Simulation summary

- TiO2 in C2/m: DFT (r2SCAN) mean distance from the Ti site to its 6 nearest neighbours 1.957 Å
- Hf2TiS4Se2 in Cm, #8: r2SCAN+D3(BJ) mean distance from the Ti site to its 6 nearest neighbours 2.490 Å
- TiVS4 in P2/m, #10: rVV10 mean distance from the Ti site to its 6 nearest neighbours 2.430 Å
- Mg2TiO4 in C2/m, #12: DFT (r2SCAN) mean distance from the Ti site to its 6 nearest neighbours 1.991 Å